formula	symmetry	system	theory	remark	result
Mg$_2$CdTe$_3$	Cc	V$_{Mg}$ defect, site 4a at 0 0.08 0, in the growth that favours it most	r²SCAN+rVV10 with HSE06 band edges	further charges may be stable	defect formation enthalpy with the Fermi energy at midgap 1.38 eV
Sr$_6$CaHf(BO$_3$)$_6$	R-3	Li$_{Ca}$ defect	r²SCAN with HSE06 band edges	further charges may be stable	E(+/-) - E$_{VBM}$ 0.89 eV; E$_{CBM}$ - E(+/-) 5.58 eV
manganese(II) metasilicate (MnSiO$_3$)	P2$_1$/c	(010) surface plane, MnO$_2$ termination above Mn	r²SCAN+U	-	specific surface energy 0.91 J m-2
magnesium monoxide (MgO)	Fm-3m	O$_{i}$ defect	DD-RSH-CAM	-	E(+/0) - E$_{VBM}$ 1.74 eV; E$_{CBM}$ - E(+/0) 6.83 eV; E(0/2-) - E$_{VBM}$ 6.35 eV; E$_{CBM}$ - E(0/2-) 2.22 eV